ordered InP0.5As0.5, (11-20)-oriented slab, ~10 Å slab cut parallel to {110} of the cubic parent structure, with Ga occupying the outermost In sites / RPBE / density of states within about 0.2 eV of the Fermi level: 0.546 states/eV per atom